DFT results

When Ag6TeO12 (#148) is calculated with HSE06, the calculated band gap is 1.10 eV.
We ran HSE06 on CoVSi (#216) and found that its calculated band gap is 1.52 eV.
When CdZn3C4N8 (#21) is calculated with an optimally tuned hybrid with spin-orbit coupling, the calculated band gap is 4.97 eV.
We ran HSE06 on Al2Si2O7 (#2) and found that its calculated band gap is 7.01 eV.
We ran HSE06 on Ga3La2NaGeAs4O2 (#156) and found that its calculated band gap is 0.06 eV.
We ran r2SCAN on MgAg2GeTe4 (#121) and found that its calculated band gap is 0.34 eV.
We ran r2SCANh on AgCuO2 (I41/a) and found that its calculated band gap is 0.82 eV.
When BaTi6O13 (C2/m) is calculated with r2SCANh, the calculated band gap is 4.17 eV.
When VCaKO4 (#33) is calculated with HSE06, the calculated band gap is 5.61 eV.
When AgLuLa8Si6O26 (#143) is calculated with HSE06, the calculated band gap is 5.66 eV.
When AlGeSe3 (R-3) is calculated with G0W0 with spin-orbit coupling, the calculated band gap is 2.27 eV.
We ran r2SCAN on Mg4RhPd (I422) and found that its calculated band gap is 0.00 eV.
When aluminum perrhenate (AlRe3O12) (#15) is calculated with r2SCANh, the calculated band gap is 5.38 eV.
When Nd4TlRb3Te8 (#166) is calculated with HSE06 (remark: 4f levels left out), the calculated band gap is 1.93 eV.
We ran r2SCAN on Cs5TlSc2B4O12 (#2) and found that its calculated band gap is 3.83 eV.
We ran HSE06 on chalcopyrite-type copper iron selenide and found that its calculated band gap is 1.40 eV.
When scheelite-type silver perrhenate is calculated with HSE06, the calculated band gap is 3.42 eV.
We ran HSE06 on luzonite-type Ga3InAs4 and found that its calculated band gap is 1.00 eV. Measurements on In0.25Ga0.75As (alloy, F-43m) find a band gap of 1.18 eV (film, strained on GaAs, optical measurement).
We ran HSE06 on TiCa2O4 (#227) and found that its calculated band gap is 5.74 eV.
When NaLiPdH6 (F-43m) is calculated with r2SCAN+rVV10, the calculated band gap is 2.89 eV.
When delafossite LuAgO2 (R-3m) is calculated with r2SCANh, the calculated band gap is 3.29 eV.
We ran r2SCAN+U on NiTa2O6 (P42/mnm) and found that its calculated band gap is 3.37 eV.
We ran DD-r2SCANH with spin-orbit coupling on Pt3Mg2O8 (#160) and found that its calculated band gap is 3.61 eV.
When PdRb6Ge2S8 (#12) is calculated with HSE06, the calculated band gap is 2.73 eV.